PBEsol on r²SCAN+rVV10 geometries gives a short-circuited SrNbO3/PbTiO3/SrNbO3 (001) capacitor with a tetragonal P4mm film and SrO-terminated electrodes (17 cation planes thick, ending in TiO2, cubic perovskite SrNbO3 strained to fit the film, abrupt single-domain model) (remark: not checked against measurements; sensitive to the k-mesh; carriers spilled into the film in r2SCAN+rVV10, so barriers and fields reflect a pinned band edge, not the interface) a through-thickness electric field in the film (positive along P, negative against it) of -1.6 MV/cm.
transition-state theory on optB88-vdW//r²SCAN+rVV10 gives the reaction O-[C3H9Si]* + MoCl5 → O-MoCl4* + [C3H9Si]Cl at a full inhibitor layer of (dimethylamino)trimethylsilane (bound by SiMe3(NMe2) + H* → SiC3H9* + C2H7N; 3.9 per nm²) on a-Ta2O5 slab with 4.7 surface OH per nm² (1.27 nm² cell, gas at 10 Pa) (remark: not checked against measurements; a higher saddle may lie on the way; an unconfirmed saddle; one patch of a glass that a learned potential made; other bonds change too; the slab has a lower form; with estimated vibrations) a log10 of the site-normalized net reaction rate in s⁻¹ at 250 °C, with competing channels neglected of -22.8, a log10 of the site-normalized net reaction rate in s⁻¹ at 400 °C, with competing channels neglected of -17.7 and a log10 of the site-normalized net reaction rate in s⁻¹ at 550 °C, with competing channels neglected of -14.5.